Simulation summary

4H-SiC (space group P63mc), P on Si's site next to interstitial F, 4H polytype, charge +1, spin 1/2, on the quasi-cubic site of Si, about C1 symmetry, nucleus: Si with 4 C at 1.87 to 1.89 Å, 4.39 Å from the atom with the most spin; PBEsol on HSE06 geometries (remark: this charge is never the stable one); Voronoi spin population of the atom 0.016 electrons
baddeleyite-type HfO₂, H–Y defect pair (Hᵢ–Y_Hf), charge +1, spin 1/2, about C1 symmetry, nucleus: Hf with 7 O at 2.04 to 2.23 Å, 2.14 Å from the atom with the most spin; PBEsol on HSE06 geometries; Voronoi spin population of the atom -0.010 electrons